First-principles data

Q: What does PBEsol ΔSCF on r²SCAN+rVV10 geometries give for a surface Rh atom (bonded to H and 9 Rh, and to C of the adsorbate; level with the adsorbate-free surface's top heavy atom) beside reacted SiMe3Cl (split into C2H6Si (on Rh), CH3 (on Rh) and Cl (on Rh)) on pristine rhodium (111) substrate (coverage 1.01 per nm²) (remark: its lab check passed, but had no case like this; other products may be lower)?
A: The EB(Rh 3d5/2) (EF = 0, calibrated to one experimental line) is 307.04 eV and the Rh 3d5/2 binding energy shift relative to the substrate peak is -0.18 eV.

Task: estimate the r²SCAN-D4/SMD//B3LYP-D4 with 12 explicit outer waters result for the reaction of [Ce(H₂O)₈]³⁺ with NH₂OH in water to yield [Ce(NH₂OH)(H₂O)₇]³⁺ and H₂O (ligand, in any protonation state: hydroxylamine) (remark: the same calculation in ωB97M-V/SMD missed its lab check; the method's mean absolute error on like measurements is 1.9 log units; Ce's f orbital was held fixed, which can move it by several kJ/mol).
Answer: base-10 logarithm of the binding constant K at 25 °C 2.7

Q: What does RPBE//rev-vdW-DF2 give for rhombohedral B₄C (remark: not checked against measurements)?
A: The formation enthalpy is -0.03 eV/atom.
As measured, it has a formation enthalpy of -71.1 kJ/mol (298.15 K).

Q: What does B2GP-PLYP-D3(BJ)//ωB97X-D3(BJ) give for the gas-phase dissociative ionization e⁻ + NiF(acac) → NiF + acac⁺ (rearranged) + 2 e⁻ (acac: acetylacetonato) (remark: not checked against measurements)?
A: The thermochemical threshold at 0 K is 12.34 eV.

Q: What does HSE06 on r²SCAN geometries give for a Ga atom (with a share of the trapped electrons; neighbours O at 1.89, 1.90 and 1.91 Å; nearest metal Zn at 2.49 Å; 3.44 Å from the defect) at interstitial H (charge -1; as a hydroxyl; nearest metals In at 2.5 Å, Zn at 2.6 Å, In at 2.8 Å, Zn at 2.8 Å and Zn at 2.8 Å) in amorphous InGaZnO4 of low density (4.75 g/cm³) (remark: such values missed their lab check; a learned potential made the glass; metals trap two of the electrons, and in HSE06 such forms are almost never as stable as charge +1; includes a lasting rearrangement of the glass)?
A: The ⁷¹Ga quadrupole coupling constant (C_Q) is 25.8 MHz and the electric-field-gradient (EFG) asymmetry η is 0.46.

Q: What does r²SCAN ΔSCF on r²SCAN+rVV10 geometries give for an N atom (bonded to N and 2 Ti of the surface) of reacted NF3 (split into N (on N and Ti) and 3 × F (on Ti)) on clean (100) surface of TiN (coverage 0.86 per nm²) (remark: not checked against measurements; other products may be lower)?
A: The N 1s CLS relative to N coordinated to 3 F in an isolated NF₃ molecule, with the pre-adsorption surface work function added is -14.49 eV, the nitrogen 1s chemical shift (initial-state part, relative to nitrogen bonded to 3 F in NF₃ vapour, after adding the work function of the surface without adsorbates) is -9.07 eV and the screening contribution to the N 1s binding energy shift with respect to N bound to 3 F in gaseous NF₃, with the work function of the adsorbate-free surface added is -5.42 eV.

Task: estimate the LAK + Landauer transport result for the asymmetric 48.2° grain boundary (5 -7 1)/(-1 -1 1) (Σ15) in fluorite AuAl2 (remark: the same calculation in r2SCAN missed its lab check on pure metals' clean boundaries).
Answer: specific resistance 1.46 fΩ m², mean electron reflection probability for incidence from the (5 7̄ 1) grain 51.0 %, mean electron reflection probability for incidence from the (1̄ 1̄ 1) grain 53.1 % and area-normalised Landauer conductance, G/A 0.3560 ×10¹⁵ S/m²

Task: estimate the HSE06 ΔSCF on r²SCAN+rVV10 geometries result for a C atom (bonded to 3 H and C; one of 4 alike) of intact adsorbed SiH3(NiPr2) on hydroxylated monoclinic HfO₂(1̄11) surface (2.3 terminal OH/nm², 2.3 bridging OH/nm²) (coverage 0.76 per nm²) (remark: its lab check passed, but had no case like this).
Answer: C 1s XPS binding energy referred to the vacuum level of the surface before adsorption and calibrated to a single measured peak 289.56 eV

Q: What does RPBE//r²SCAN+rVV10 give for the etch step (*O)3Si(OH) + HF(g) + HF(g) → (*O)3SiF + HF(g) + H2O(g) (HF replacing OH, with a second HF as the proton's relay) on a-SiO₂ slab carrying 1.4 free OH per nm² of surface (at the Si that starts bonded to O at 1.62, O at 1.63, O at 1.65 and O at 1.66 Å, whose 1.62 Å bond breaks, 1.45 nm² cell) (remark: r2SCAN+rVV10 missed its lab check on barriers; a higher saddle may lie on the way; one patch of a glass that a learned potential made; one site of one small amorphous model; the surface is metastable, as it has a lower form)?
A: The Ea (from the adsorbed state) is 0.85 eV, the transition-state energy relative to the separated reactants is 0.20 eV, the transition-state energy relative to the adsorbed products is 0.68 eV and the overall reaction barrier, taken as the greatest climb from any state to a later one on the energy profile including desorption is 0.99 eV.

Task: estimate the ωB97M-V/C-PCM//B3LYP-D4 with no outer waters result for the aqueous equilibrium [WO4]²⁻ + C2H2O4 ⇌ [WO2(C2O4)(OH)2]²⁻ (ligand, in any protonation state: oxalate) (remark: not checked against measurements, and ωB97M-V/SMD's mean absolute error on binding constants is 8.1 log units).
Answer: log_10 K (25 °C) 20.3

Task: estimate the r²SCAN with semicore states result for an O atom (bonded to 1 In and 2 Ga at 1.86 to 2.14 Å) in amorphous In-Ga oxide (In:Ga = 3:1) (defect-free, quenched sample 2) (remark: such values missed their lab check; a learned potential made the glass).
Answer: ¹⁷O C_Q 6.44 MHz

Q: What does HSE06 on r²SCAN geometries give for an O atom (neighbours Ga at 1.82 Å (which has 4 O), Ga at 1.89 Å (4 O), Ga at 2.11 Å (5 O); 2.31 Å from the defect) at an O vacancy (charge +2; the missing O was bonded to 4 Ga; nearest metals Ga at 2.1 Å, Ga at 2.2 Å, Ga at 2.3 Å, Ga at 2.4 Å and Ga at 3.3 Å) in amorphous Ga₂O₃ (remark: such values missed their lab check; a learned potential made the glass)?
A: The ¹⁷O C_Q is 6.55 MHz and the electric-field-gradient (EFG) asymmetry η is 0.23.

Task: estimate the DD-PBE0 on HSE06 geometries result for the (B_Si–Mnᵢ) defect complex in c-Si (charge +1, spin 5/2, about C3v symmetry, nucleus: Si with 1 B at 2.09 Å and 3 Si at 2.39 Å, 4.3 Å from the atom with the most spin) (remark: the isotropic part lacks core polarization).
Answer: ²⁹Si isotropic hyperfine coupling constant -6.63 MHz and b(²⁹Si) (A∥ = a + 2b) -0.65 MHz

Task: estimate the CCSD(T)//PBE0-D3(BJ) result for the gas-phase reaction C2H4 → CH2CH + H.
Answer: enthalpy of reaction at 298 K 461.3 kJ/mol

Q: What does B2GP-PLYP-D3(BJ)//ωB97X-D3(BJ) give for gaseous RuOCl2 (name: dichlorooxoruthenium) (remark: a ground state's spin is unsure)?
A: The triplet energy relative to the singlet (without ZPE) is 0.28 eV.

Task: estimate the ωB97M-V//r²SCAN+rVV10 result for the reaction SiH4(g) → SiH3* + H* (dissociative adsorption; SiH3 goes to the N atom and H to the Ga atom) at two bonded surface atoms (bare Ga and bare N) on clean GaN(11-20) (1.14 nm² cell) (remark: r2SCAN+rVV10 missed its lab check on barriers).
Answer: Ea from the adsorbed state 0.40 eV, transition-state energy relative to the separated reactants -0.16 eV, Ea,rev 1.80 eV and overall kinetic barrier (largest cumulative energy climb between any state and a later one) 0.40 eV

Task: estimate the r²SCAN + T-matrix and Boltzmann transport result for the point defect Cu_Al in α-Al₂O₃ (#167) (neutral, 2 unpaired electrons, 1e20 defects/cm³) (remark: this method missed its lab check; leaves out scattering by the defect's spin or reorientation).
Answer: lattice thermal conductivity perpendicular to the c axis at 300 K 34.3 W/m·K and c-axis lattice thermal conductivity κL at 300 K 35.3 W/m·K

Q: What does one-shot HSE06 on r²SCAN+rVV10 orbitals and geometries give for a free-standing (100) slab of polar orthorhombic (Pca21) ZrO₂ with 6 cation layers (polar axis c, 1×2 cell, bare, doped with 2 N for O and 1 O vacancy per 51 Å² cell, dopants in the second cation layer) (remark: not checked against measurements; the doped film is only metastable; the k-mesh can miss a band edge)?
A: The ionization energy of the surface near the dopants is 7.90 eV, the VBM depth below the far-side vacuum level is 7.72 eV, the electron affinity (EA) at the face closest to the dopants is 3.30 eV, the electron affinity (E_vac − EC), far face is 3.12 eV and the theoretical VBM–CBM gap (counting any surface states) is 4.59 eV.

Task: estimate the PBE0-D3(BJ)//ωB97X-D3(BJ) result for dissociative attachment (e + TaS → Ta⁻ + S, gas phase) (remark: not checked against measurements; includes a large, rough spin-orbit shift; a ground state's spin is unsure; an atom's spin-orbit lowering may be too small).
Answer: thermochemical threshold at 0 K 5.29 eV

Q: What does r²SCAN+rVV10 give for Ru4 cluster adsorbed on monolayer MoS₂ (lowest flat-lying form)?
A: The closest Ru···Ru contact within the cluster is 2.23 Å, the nearest-neighbor distance to a surface S atom is 2.13 Å, the total Bader charge of the cluster is 0.89 e, the total Hirshfeld spin moment of the cluster is 2.0 μ_B and the adhesion energy of the cluster to the support, without cluster relaxation energy (positive = attractive) is 5.89 eV.

Q: What does scalar-relativistic ωB97M-V give for an isolated system of one neutral aluminum atom and one neutral silicon atom (lowest electronic state found, relative to the separate atoms) (remark: not checked against measurements)?
A: The E_int at R = 0.125 Å is 9381.4 eV, the E_int at R = 0.15 Å is 6914.9 eV, the E_int at R = 0.2 Å is 4069.7 eV, the E_int at R = 0.25 Å is 2560.4 eV, the E_int at R = 0.3 Å is 1705.0 eV and the E_int at R = 0.35 Å is 1197.4 eV.

Q: What does r²SCAN+rVV10 in VASP give for trifluoroacetylacetone (enol) adsorbed on bare W(110) (coverage 0.88 per nm², intact) (remark: this method missed its lab check)?
A: The E_ads (negative for stable adsorption) is -3.40 eV.

Q: What does scalar-relativistic r²SCAN give for an isolated system of one neutral lithium atom and one neutral germanium atom (lowest electronic state found, spin-unrestricted)?
A: The excess of α over β electrons at an interatomic distance of 0.07 Å is 1, the excess of α over β electrons at an interatomic distance of 0.1 Å is 1, the excess of α over β electrons at an interatomic distance of 0.125 Å is 1, the excess of α over β electrons at an interatomic distance of 0.15 Å is 1, the excess of α over β electrons at an interatomic distance of 0.2 Å is 1 and the excess of α over β electrons at an interatomic distance of 0.25 Å is 1.

Q: What does optB88-vdW//rev-vdW-DF2 give for the reaction Hacac* → acac* + H* on Pt(111) (Hacac: acetylacetone (enol), acac: acetylacetonate) (remark: the same calculation in rev-vdW-DF2 missed its lab check)?
A: The activation energy (Ea) relative to the adsorbed reactant state is 0.60 eV and the transition-state energy referenced to the vapor-phase reactant is -0.62 eV.